According to r2SCAN+rVV10, a free-standing (110) film of 6 cation layers cut from rutile (P42/mnm) GeO2 (2×1 cell, bare, doped with 2 Al for Ge and 1 O vacancy per 36 Å² cell, dopants in the second cation layer) (remark: not checked against measurements) has a mean change on doping in the bond vectors of cation layer 1 (counted from the face near the dopants) of 0.36 Å, a mean change on doping in the bond vectors of cation layer 2 (counted from the face near the dopants) of 0.27 Å, a mean change on doping in the bond vectors of cation layer 3 (counted from the face near the dopants) of 0.07 Å, a mean change on doping in the bond vectors of cation layer 4 (counted from the face near the dopants) of 0.03 Å, a mean change on doping in the bond vectors of cation layer 5 (counted from the face near the dopants) of 0.01 Å and a mean change on doping in the bond vectors of cation layer 6 (counted from the face near the dopants) of 0.01 Å.
According to r2SCAN+rVV10, an unsupported 6-cation-layer slab model of the rutile (P42/mnm) SnO2 (110) surface (2×1 cell, bare, doped with 2 Ga for Sn and 1 O vacancy per 43 Å² cell, dopants in the outermost cation layer) (remark: not checked against measurements) has a mean change on doping in the bond vectors of cation layer 1 (counted from the face near the dopants) of 0.52 Å, a mean change on doping in the bond vectors of cation layer 2 (counted from the face near the dopants) of 0.03 Å, a mean change on doping in the bond vectors of cation layer 3 (counted from the face near the dopants) of 0.01 Å, a mean change on doping in the bond vectors of cation layer 4 (counted from the face near the dopants) of 0.01 Å, a mean change on doping in the bond vectors of cation layer 5 (counted from the face near the dopants) of 0.00 Å and a mean change on doping in the bond vectors of cation layer 6 (counted from the face near the dopants) of 0.00 Å.
According to r2SCAN+rVV10, a vacuum-separated Hf0.5Zr0.5O2 (100) slab containing 6 cation planes and constructed from the non-centrosymmetric orthorhombic structure (space group Pca2_1) (polar axis c, Hf and Zr in alternate planes, 1×2 cell, bare, doped with 2 Sm for Hf and 1 O vacancy per 51 Å² cell, dopants in the second cation layer at the face with the lower vacuum level before doping) (remark: not checked against measurements) has a mean change on doping in the bond vectors of cation layer 1 (counted from the face with the higher vacuum level before doping) of 0.01 Å, a mean change on doping in the bond vectors of cation layer 2 (counted from the face with the higher vacuum level before doping) of 0.01 Å, a mean change on doping in the bond vectors of cation layer 3 (counted from the face with the higher vacuum level before doping) of 0.04 Å, a mean change on doping in the bond vectors of cation layer 4 (counted from the face with the higher vacuum level before doping) of 0.13 Å, a mean change on doping in the bond vectors of cation layer 5 (counted from the face with the higher vacuum level before doping) of 0.37 Å and a mean change on doping in the bond vectors of cation layer 6 (counted from the face with the higher vacuum level before doping) of 0.43 Å.
According to r2SCAN+rVV10, a free-standing (001) film of 6 cation layers cut from polar orthorhombic (Pca21) ZrO2 (polar axis c, 1×2 cell, with 2 × (OH⁻ added on the positive face and H⁺ added on the negative face), doped with 1 La for Zr and 1 F for O per 53 Å² cell, dopants in the outermost cation layer at the polarization's positive face) (remark: not checked against measurements) has a mean change on doping in the bond vectors of cation layer 1 (counted from the polarization's positive face) of 0.27 Å, a mean change on doping in the bond vectors of cation layer 2 (counted from the polarization's positive face) of 0.14 Å, a mean change on doping in the bond vectors of cation layer 3 (counted from the polarization's positive face) of 0.05 Å, a mean change on doping in the bond vectors of cation layer 4 (counted from the polarization's positive face) of 0.02 Å, a mean change on doping in the bond vectors of cation layer 5 (counted from the polarization's positive face) of 0.01 Å and a mean change on doping in the bond vectors of cation layer 6 (counted from the polarization's positive face) of 0.00 Å.
At the r2SCAN+rVV10 level, an unsupported 6-cation-layer Hf0.5Zr0.5O2 (-111) slab cleaved from the monoclinic P21/c phase (Hf and Zr in alternate planes, bare, doped with 1 Sr for Hf and 1 O vacancy per 44 Å² cell, dopants in the second cation layer) (remark: not checked against measurements; includes a move of the O vacancy to the surface) shows a mean change on doping in the bond vectors of cation layer 1 (counted from the face near the dopants) of 0.81 Å, a mean change on doping in the bond vectors of cation layer 2 (counted from the face near the dopants) of 0.44 Å, a mean change on doping in the bond vectors of cation layer 3 (counted from the face near the dopants) of 0.09 Å, a mean change on doping in the bond vectors of cation layer 4 (counted from the face near the dopants) of 0.03 Å, a mean change on doping in the bond vectors of cation layer 5 (counted from the face near the dopants) of 0.01 Å and a mean change on doping in the bond vectors of cation layer 6 (counted from the face near the dopants) of 0.01 Å.
According to r2SCAN+rVV10, a vacuum-separated Hf0.5Zr0.5O2 (111) slab containing 6 cation planes and constructed from the non-centrosymmetric orthorhombic structure (space group Pca2_1) (polar axis c, Hf and Zr in alternate planes, 1×2 cell, with 2 × (OH⁻ added on the positive face and H⁺ added on the negative face), doped with 2 La for Hf and 1 O vacancy per 91 Å² cell, dopants in the outermost cation layer at the polarization's positive face) (remark: not checked against measurements; includes a lasting rearrangement of the host) has a mean change on doping in the bond vectors of cation layer 1 (counted from the polarization's positive face) of 0.44 Å, a mean change on doping in the bond vectors of cation layer 2 (counted from the polarization's positive face) of 0.09 Å, a mean change on doping in the bond vectors of cation layer 3 (counted from the polarization's positive face) of 0.02 Å, a mean change on doping in the bond vectors of cation layer 4 (counted from the polarization's positive face) of 0.01 Å, a mean change on doping in the bond vectors of cation layer 5 (counted from the polarization's positive face) of 0.00 Å and a mean change on doping in the bond vectors of cation layer 6 (counted from the polarization's positive face) of 0.00 Å.
According to r2SCAN+rVV10, a freestanding anatase (I41/amd) TiO2 (101) slab with 6 cation layers (2×1 cell, bare, doped with 1 Al for Ti and 1 F for O per 39 Å² cell, dopants in the second cation layer) (remark: not checked against measurements) has a mean change on doping in the bond vectors of cation layer 1 (counted from the face near the dopants) of 0.04 Å, a mean change on doping in the bond vectors of cation layer 2 (counted from the face near the dopants) of 0.13 Å, a mean change on doping in the bond vectors of cation layer 3 (counted from the face near the dopants) of 0.02 Å, a mean change on doping in the bond vectors of cation layer 4 (counted from the face near the dopants) of 0.01 Å, a mean change on doping in the bond vectors of cation layer 5 (counted from the face near the dopants) of 0.01 Å and a mean change on doping in the bond vectors of cation layer 6 (counted from the face near the dopants) of 0.01 Å.
At the r2SCAN+rVV10 level, an unsupported 6-cation-layer slab model of the rutile (P42/mnm) TiO2 (110) surface (2×1 cell, bare, doped with 1 Si for Ti per 38 Å² cell, dopants in the middle layers) (remark: not checked against measurements) shows a mean change on doping in the bond vectors of cation layer 1 (counted from the surface, mean of both faces) of 0.01 Å, a mean change on doping in the bond vectors of cation layer 2 (counted from the surface, mean of both faces) of 0.03 Å and a mean change on doping in the bond vectors of cation layer 3 (counted from the surface, mean of both faces) of 0.07 Å.
At the r2SCAN+rVV10 level, a vacuum-separated Hf0.5Zr0.5O2 (111) slab containing 6 cation planes and constructed from the non-centrosymmetric orthorhombic structure (space group Pca2_1) (polar axis c, Hf and Zr in alternate planes, with 1 × (OH⁻ added on the positive face and H⁺ added on the negative face), doped with 2 Y for Hf and 1 O vacancy per 45 Å² cell, dopants in the outermost cation layer at the polarization's negative face) (remark: not checked against measurements; includes a lasting rearrangement of the host) shows a mean change on doping in the bond vectors of cation layer 1 (counted from the polarization's positive face) of 0.00 Å, a mean change on doping in the bond vectors of cation layer 2 (counted from the polarization's positive face) of 0.00 Å, a mean change on doping in the bond vectors of cation layer 3 (counted from the polarization's positive face) of 0.01 Å, a mean change on doping in the bond vectors of cation layer 4 (counted from the polarization's positive face) of 0.02 Å, a mean change on doping in the bond vectors of cation layer 5 (counted from the polarization's positive face) of 0.11 Å and a mean change on doping in the bond vectors of cation layer 6 (counted from the polarization's positive face) of 0.65 Å.
At the r2SCAN+rVV10 level, free-standing α-Al2O3 in the corundum structure (R-3c, (0001) slab, thickness = 7 cation layers) (indexed on a 4.8 × 4.8 × 13.0 Å cell, 2×2 cell, bare, doped with 1 Y for Al per 78 Å² cell, dopants in the middle layers) (remark: not checked against measurements) shows a mean change on doping in the bond vectors of cation layer 1 (counted from the surface, mean of both faces) of 0.01 Å, a mean change on doping in the bond vectors of cation layer 2 (counted from the surface, mean of both faces) of 0.02 Å, a mean change on doping in the bond vectors of cation layer 3 (counted from the surface, mean of both faces) of 0.05 Å and a mean change on doping in the bond vectors of cation layer 4 (counted from the surface, mean of both faces) of 0.11 Å.
At the r2SCAN+rVV10 level, a vacuum-separated ZrO2 (111) slab containing 6 cation planes and constructed from the non-centrosymmetric orthorhombic structure (space group Pca2_1) (polar axis c, with 1 × (OH⁻ added on the positive face and H⁺ added on the negative face), doped with 1 Sr for Zr and 1 O vacancy per 46 Å² cell, dopants in the outermost cation layer at the polarization's positive face) (remark: not checked against measurements; includes a lasting rearrangement of the host) shows a mean change on doping in the bond vectors of cation layer 1 (counted from the polarization's positive face) of 0.53 Å, a mean change on doping in the bond vectors of cation layer 2 (counted from the polarization's positive face) of 0.13 Å, a mean change on doping in the bond vectors of cation layer 3 (counted from the polarization's positive face) of 0.04 Å, a mean change on doping in the bond vectors of cation layer 4 (counted from the polarization's positive face) of 0.01 Å, a mean change on doping in the bond vectors of cation layer 5 (counted from the polarization's positive face) of 0.00 Å and a mean change on doping in the bond vectors of cation layer 6 (counted from the polarization's positive face) of 0.00 Å.
At the r2SCAN+rVV10 level, an unsupported w-ZnO(10-10) film (P6_3mc, 6 cation layers) (2×1 cell, bare, doped with 2 N for O and 1 O vacancy per 34 Å² cell, dopants in the second cation layer) (remark: not checked against measurements) shows a mean change on doping in the bond vectors of cation layer 1 (counted from the face near the dopants) of 0.48 Å, a mean change on doping in the bond vectors of cation layer 2 (counted from the face near the dopants) of 0.81 Å, a mean change on doping in the bond vectors of cation layer 3 (counted from the face near the dopants) of 0.07 Å, a mean change on doping in the bond vectors of cation layer 4 (counted from the face near the dopants) of 0.02 Å, a mean change on doping in the bond vectors of cation layer 5 (counted from the face near the dopants) of 0.01 Å and a mean change on doping in the bond vectors of cation layer 6 (counted from the face near the dopants) of 0.00 Å.
According to r2SCAN+rVV10, a vacuum-separated ZrO2 (001) slab containing 6 cation planes and constructed from the non-centrosymmetric orthorhombic structure (space group Pca2_1) (polar axis c, 1×2 cell, with 2 × (OH⁻ added on the positive face and H⁺ added on the negative face), doped with 2 Sc for Zr and 1 O vacancy per 53 Å² cell, dopants in the outermost cation layer at the polarization's negative face) (remark: not checked against measurements) has a mean change on doping in the bond vectors of cation layer 1 (counted from the polarization's positive face) of 0.00 Å, a mean change on doping in the bond vectors of cation layer 2 (counted from the polarization's positive face) of 0.01 Å, a mean change on doping in the bond vectors of cation layer 3 (counted from the polarization's positive face) of 0.02 Å, a mean change on doping in the bond vectors of cation layer 4 (counted from the polarization's positive face) of 0.06 Å, a mean change on doping in the bond vectors of cation layer 5 (counted from the polarization's positive face) of 0.24 Å and a mean change on doping in the bond vectors of cation layer 6 (counted from the polarization's positive face) of 0.75 Å.
At the r2SCAN+rVV10 level, an unsupported 6-cation-layer Hf0.5Zr0.5O2 (001) slab cleaved from the monoclinic P21/c phase (Hf and Zr in alternate planes, 2×1 cell, bare, doped with 1 Ta for Hf and 1 N for O per 53 Å² cell, dopants in the second cation layer at the face with the lower vacuum level before doping) (remark: not checked against measurements) shows a mean change on doping in the bond vectors of cation layer 1 (counted from the face with the higher vacuum level before doping) of 0.00 Å, a mean change on doping in the bond vectors of cation layer 2 (counted from the face with the higher vacuum level before doping) of 0.01 Å, a mean change on doping in the bond vectors of cation layer 3 (counted from the face with the higher vacuum level before doping) of 0.02 Å, a mean change on doping in the bond vectors of cation layer 4 (counted from the face with the higher vacuum level before doping) of 0.04 Å, a mean change on doping in the bond vectors of cation layer 5 (counted from the face with the higher vacuum level before doping) of 0.07 Å and a mean change on doping in the bond vectors of cation layer 6 (counted from the face with the higher vacuum level before doping) of 0.05 Å.
According to r2SCAN+rVV10, a free-standing (111) film of 6 cation layers cut from polar orthorhombic (Pca21) HfO2 (polar axis c, with 1 × (OH⁻ added on the positive face and H⁺ added on the negative face), doped with 2 Y for Hf and 1 O vacancy per 45 Å² cell, dopants in the middle layers) (remark: not checked against measurements) has a mean change on doping in the bond vectors of cation layer 1 (counted from the polarization's positive face) of 0.03 Å, a mean change on doping in the bond vectors of cation layer 2 (counted from the polarization's positive face) of 0.13 Å, a mean change on doping in the bond vectors of cation layer 3 (counted from the polarization's positive face) of 0.62 Å, a mean change on doping in the bond vectors of cation layer 4 (counted from the polarization's positive face) of 0.65 Å, a mean change on doping in the bond vectors of cation layer 5 (counted from the polarization's positive face) of 0.26 Å and a mean change on doping in the bond vectors of cation layer 6 (counted from the polarization's positive face) of 0.08 Å.
At the r2SCAN+rVV10 level, a free-standing (-111) film of 6 cation layers cut from monoclinic (P21/c) HfO2 (bare, doped with 1 Ti for Hf per 44 Å² cell, dopants in the outermost cation layer) (remark: not checked against measurements) shows a mean change on doping in the bond vectors of cation layer 1 (counted from the face near the dopants) of 0.14 Å, a mean change on doping in the bond vectors of cation layer 2 (counted from the face near the dopants) of 0.03 Å, a mean change on doping in the bond vectors of cation layer 3 (counted from the face near the dopants) of 0.01 Å, a mean change on doping in the bond vectors of cation layer 4 (counted from the face near the dopants) of 0.00 Å, a mean change on doping in the bond vectors of cation layer 5 (counted from the face near the dopants) of 0.00 Å and a mean change on doping in the bond vectors of cation layer 6 (counted from the face near the dopants) of 0.00 Å.